| Compound | Space group | Case | Theory | Remark | Result |
|---|---|---|---|---|---|
| atomic I adsorbed on Ni-terminated δ-Ni2Si(100) (axes b < a < c) precovered with 5.7 Cl per nm² | - | 1.05 nm² cell | rev-vdW-DF2 | - | minimum bond length from adsorbed-species iodine to surface nickel 2.49 angstrom |
| wurtzite BeO | No. 186 | B_Be center, μ_tot(q = -2) = 1 μB, μ_tot(q = -3) = 0 μB, q = -3 in a metastable atomic configuration | HISS | it has rearranged away from the named sites; one charge is never the lowest (negative U); this method missed its lab check | transition level ε(-2/-3) measured from the VBM 9.08 eV; transition level ε(-2/-3) measured down from the CBM 1.76 eV |